First-principles data

When PuGe3 (space group Pm-3m, cubic) is calculated with PBEsol (remark: not the ground state), the mean atomic volume is 18.3 A^3/atom.

When CoNi3 (space group P4/mmm, tetragonal) is calculated with PET-OMat-S (machine-learned potential), the mean atomic volume is 10.8 A^3/atom.

When Nb3VRh4In2 (space group Amm2, orthorhombic) is calculated with HSE06, the mean atomic volume is 16.3 A^3/atom.

When dialuminum tritelluride (Al2Te3) (space group I4_1md, tetragonal) is calculated with PET-OMat-S (machine-learned potential), the mean atomic volume is 36.9 A^3/atom.

We ran r2SCAN on Lu2Cu2Co2AsP3 (space group C2, monoclinic) and found that its mean atomic volume is 14.2 A^3/atom.

When Pd3NiS4 (space group P4_2/m, tetragonal) is calculated with PBEsol, the mean atomic volume is 16.2 A^3/atom.

When LaCu3P2 (space group C2/m, monoclinic) is calculated with PBEsol, the mean atomic volume is 15.7 A^3/atom.

We ran MACE-MPA-0 (machine-learned potential) on Nb4NiInC2 (space group P-6m2, hexagonal) and found that its mean atomic volume is 14.9 A^3/atom.

When MnCo4Te6 (space group R-3, rhombohedral) is calculated with HSE06 (remark: not the ground state; doubtful), the mean atomic volume is 21.2 A^3/atom.

We ran HSE06 on CsRbCdNiF6 (space group F-43m) (remark: not the ground state) and found that its mean atomic volume is 16.0 A^3/atom.

We ran PET-OMat-S (machine-learned potential) on MnFe3 (space group I4/mmm, tetragonal) and found that its mean atomic volume is 11.2 A^3/atom.

When Na2CdSiSe4 (space group I-42m, tetragonal) is calculated with PBEsol, the mean atomic volume is 23.2 A^3/atom.

When NaLiTa2S4 (space group P-3m1) is calculated with r2SCAN, the mean atomic volume is 16.7 A^3/atom.

We ran r2SCAN on Ti5Ni3 (space group Im-3m, cubic) and found that its mean atomic volume is 14.0 A^3/atom.

When CoIn5 (space group I4/mcm, tetragonal) is calculated with SevenNet-0 (machine-learned potential), the mean atomic volume is 22.5 A^3/atom.

We ran EAM (force field) on Co2PdPtNi8 (space group C2/m, monoclinic) and found that its mean atomic volume is 11.5 A^3/atom.